DFT results

Within r2SCAN ΔSCF on HSE06 geometries, an O atom (bonded to 2 Al at 1.69 to 1.70 Å with an angle of 136°; 3.7 Å from the defect's centre; 1.9 Å into the amorphous Al2O3 from the interface) at an O vacancy (charge +2; 4.2 Å into the amorphous Al2O3 from the interface) in a stack of amorphous In3GaZn2O8 with an amorphous Al2O3 overlayer (remark: atoms' shifts narrowly missed their lab check; one small model of the interface; includes a wider rearrangement of the stack; an unsure alignment) is found to have an O 1s binding energy shift relative to the average inside the defect-free amorphous Al2O3 of -0.99 eV. Within HSE06 ΔSCF on r2SCAN geometries, an O atom (neighbours Ga at 1.90 Å (which has 4 O), Zn at 2.04 Å (4 O), Zn at 2.19 Å (4 O), In at 2.21 Å (5 O); 2.19 Å from the defect) at an O vacancy (charge 0; the missing O was bonded to 3 In and 1 Zn; nearest metals In at 2.2 Å, In at 2.3 Å, Zn at 2.4 Å, Zn at 3.2 Å and Zn at 3.2 Å) in amorphous In-Ga-Zn oxide (In:Ga:Zn = 2:1:3) (remark: not checked against measurements; a learned potential made the glass; it may ionize in a larger cell; includes a lasting rearrangement of the glass) is found to have an O 1s core-level binding energy shift relative to the O average in the defect-free film of 0.51 eV. Within HSE06 ΔSCF on r2SCAN+rVV10 geometries, an O atom (in C2H6GaO3; bonded to 2 O) of the adsorbed product of the step O-GaMe2* + O3 → O-GaMe(OOOMe)* (earlier: GaMe3 binds at O-H and loses Me as CH4) on (101) face of alpha-cristobalite SiO2 carrying 4.9 hydroxyls per square nanometre as single silanols (coverage 0.61 per nm²) (remark: not checked against measurements; the product may have lower forms; less sure, as electrons probably drifted into a level that the hole pulls down) is found to have an O 1s core-level shift relative to O bonded to 2 O in gas-phase O3 of -7.32 eV. An O atom (of a hydroxyl; neighbours In at 2.19 Å (which has 6 O), In at 2.32 Å (5 O), In at 2.41 Å (6 O); H at 0.985 Å; 0.98 Å from the defect) at two interstitial H from a split H2 (charge 0; as one H on metal and a hydroxyl; the metals nearest to either H are Zn at 1.7 Å, Zn at 2.0 Å, In at 2.5 Å, In at 2.6 Å and In at 2.6 Å) in amorphous In-Ga-Zn oxide (In:Ga:Zn = 5:1:3) was studied in LAK ΔSCF on r2SCAN geometries (remark: a learned potential made the glass), where its O 1s core-level binding energy shift relative to the O average in the defect-free film equals 1.55 eV. Within LAK ΔSCF on r2SCAN geometries, an O atom (neighbours Ga at 1.79 Å (which has 4 O), Ga at 1.87 Å (5 O), Ga at 1.99 Å (6 O)) in Ga2O3 in the amorphous phase (defect-free, quenched sample 6) (remark: not checked against measurements; a learned potential made the glass) is found to have an O 1s core-level binding energy shift relative to the O average in the defect-free film of -0.09 eV. Within LAK ΔSCF on r2SCAN geometries, an O atom (neighbours Ga at 1.83 Å (which has 4 O), Ga at 1.91 Å (4 O), Zn at 1.99 Å (4 O); 2.49 Å from the defect) at interstitial H (charge -1; as H on metal; nearest metals Ga at 1.6 Å, Ga at 2.3 Å, Ga at 2.8 Å, Ga at 2.9 Å and Zn at 3.0 Å) in amorphous gallium zinc oxide with an atomic Ga:Zn ratio of 5:1 (remark: not checked against measurements; a learned potential made the glass; usually not the lowest form at this charge; without the cell's charged background, about 0.2 eV higher per unit of positive charge) is found to have an O 1s core-level binding energy shift relative to the O average in the defect-free film of -0.30 eV. An O atom (bonded to 3 Al at 1.80 to 1.82 Å; 2.4 Å from the defect's centre; 3.9 Å into the amorphous Al2O3 from the other interface) at an O vacancy (charge 0; 5.1 Å into the amorphous Al2O3 from the interface) in a stack of amorphous Al2O3 with an amorphous HfO2 overlayer was studied in HSE06 ΔSCF (remark: atoms' shifts narrowly missed their lab check; one small model of the interface), where its O 1s binding energy shift relative to the average inside the defect-free amorphous Al2O3 equals 0.02 eV. An O atom (of a hydroxyl; neighbours Zn at 2.00 Å (which has 4 O), Zn at 2.01 Å (4 O), In at 2.24 Å (3 O); H at 1.006 Å; 1.01 Å from the defect) at interstitial H (charge -1; as a hydroxyl; nearest metals Zn at 2.3 Å, Zn at 2.4 Å, Zn at 2.4 Å, In at 2.7 Å and Zn at 2.8 Å) in amorphous indium zinc oxide with an atomic In:Zn ratio of 1:3 was studied in HSE06 ΔSCF on r2SCAN geometries (remark: a learned potential made the glass; it may ionize in a larger cell; metals trap two of the electrons, and in HSE06 such forms are almost never as stable as charge +1; includes a lasting rearrangement of the glass; without the cell's charged background, about 0.2 eV higher per unit of positive charge), where its O 1s core-level binding energy shift relative to the O average in the defect-free film equals 1.06 eV. Within r2SCAN ΔSCF, an O atom (bonded to 2 Zr at 2.02 to 2.15 Å and 1 Hf at 2.29 Å; 2.1 Å from the defect's centre; 4.0 Å into the orthorhombic Hf0.5Zr0.5O2 from the electrode's outer plane that the polarization points towards) at an O vacancy (2.0 Å into the orthorhombic Hf0.5Zr0.5O2 from the electrode's outer plane that the polarization points towards) in a stack of W(001)/orthorhombic Hf0.5Zr0.5O2/W(001) stack (remark: atoms' shifts narrowly missed their lab check; one small model of the interface) is found to have an O 1s chemical shift relative to the same atom in the absence of the defect of -0.10 eV. Within HSE06 ΔSCF on r2SCAN geometries, an O atom (neighbours Ga at 1.85 Å (which has 4 O), Ga at 1.98 Å (5 O), In at 2.20 Å (6 O), Zn at 2.24 Å (5 O)) in amorphous In-Ga-Zn oxide (In:Ga:Zn = 1:4:1) (defect-free, quenched sample 3) (remark: not checked against measurements; a learned potential made the glass) is found to have an O 1s core-level binding energy shift relative to the O average in the defect-free film of 0.48 eV. A hydroxyl's O at an O vacancy holding two H (charge +2) in melt-quenched amorphous InGaZnO4 (quench rate 3 K/ps) was studied in HSE06 ΔSCF on r2SCAN geometries (remark: a learned potential made the glass; without the cell's charged background, about 0.2 eV higher per unit of positive charge; some sites include a lasting rearrangement of the glass), where its site-averaged O 1s CLS (8 sites, site BE minus mean O BE in the defect-free film) equals 1.42 eV, its ΔBE(O 1s) relative to the O mean in the defect-free film (min of 8 sites) equals 0.63 eV and its highest O 1s core-level shift among 8 sites, relative to the mean O 1s binding energy of the defect-free film equals 1.97 eV. An O atom (of a hydroxyl; neighbours In at 2.13 Å (which has 5 O), In at 2.16 Å (6 O); H at 0.986 Å; 0.99 Å from the defect) at interstitial H (charge -1; as a hydroxyl; nearest metals In at 2.4 Å, In at 2.5 Å, In at 2.7 Å, In at 2.9 Å and Ga at 3.2 Å) in amorphous In-Ga-Zn oxide (In:Ga:Zn = 10:1:1) was studied in HSE06 ΔSCF on r2SCAN geometries (remark: a learned potential made the glass; it may ionize in a larger cell; metals trap two of the electrons, and in HSE06 such forms are almost never as stable as charge +1; includes a lasting rearrangement of the glass; without the cell's charged background, about 0.2 eV higher per unit of positive charge), where its O 1s core-level binding energy shift relative to the O average in the defect-free film equals 0.90 eV. Within r2SCAN ΔSCF, an O atom (of a hydroxyl; neighbours Ga at 1.98 Å (which has 5 O), In at 2.16 Å (6 O), In at 2.51 Å (7 O); H at 1.002 Å; 1.0 Å from the defect) at interstitial H (charge +1; as a hydroxyl; nearest metals Ga at 2.3 Å, Ga at 2.4 Å, In at 2.5 Å, Ga at 3.0 Å and In at 3.0 Å) in amorphous indium gallium oxide with an atomic In:Ga ratio of 1:2 (remark: a learned potential made the glass; without the cell's charged background, about 0.2 eV higher per unit of positive charge) is found to have an O 1s core-level binding energy shift relative to the O average in the defect-free film of 0.88 eV. An O atom (in CHO2; bonded to C, and to Ga of the surface; one of 2 alike) of reacted HCOOH (split into CHO2 (on Ga) and H (on N)) on pristine GaN (10-10) facet (coverage 1.01 per nm²) was studied in PBEsol ΔSCF on r2SCAN+rVV10 geometries (remark: not checked against measurements; other products may be lower), where its O 1s binding energy minus that of O bonded to C in gaseous HCOOH equals -1.21 eV. An O atom (neighbours Zn at 1.87 Å (which has 4 O), Zn at 1.89 Å (4 O), In at 2.02 Å (6 O); 2.35 Å from the defect) at an O vacancy holding two H (charge 0; as two H on metals; the missing O was bonded to 2 In and 2 Zn; nearest metals Zn at 2.1 Å, Zn at 2.1 Å, In at 2.2 Å, In at 2.8 Å and Zn at 3.2 Å) in amorphous indium zinc oxide with an atomic In:Zn ratio of 1:5 was studied in HSE06 ΔSCF on r2SCAN geometries (remark: not checked against measurements; a learned potential made the glass), where its O 1s core-level binding energy shift relative to the O average in the defect-free film equals -0.84 eV. Within PBEsol ΔSCF on HSE06 geometries, an O atom (bonded to 1 H at 1.03 Å and 3 Ga at 1.92 to 2.17 Å; bonded to the added H; 5.6 Å into the β-Ga2O3 from the interface) at an O vacancy with added 2 H (charge +4; 2.5 Å into the β-Ga2O3 from the interface) in a stack of amorphous Al2O3 on β-Ga2O3(-201) (remark: atoms' shifts narrowly missed their lab check; one small model of the interface; the glass has partly ordered; includes a wider rearrangement of the stack; atoms move off their sites; the passivant doesn't stay bonded at the defect) is found to have an O 1s binding-energy shift (ΔEB) with respect to the average line in the β-Ga2O3 without the defect of 2.63 eV, an initial-state part of the O 1s shift (relative to the mean line inside the β-Ga2O3 without the defect) of 2.20 eV and a final-state (screening) part of the O 1s shift (relative to the mean line inside the β-Ga2O3 without the defect) of 0.43 eV.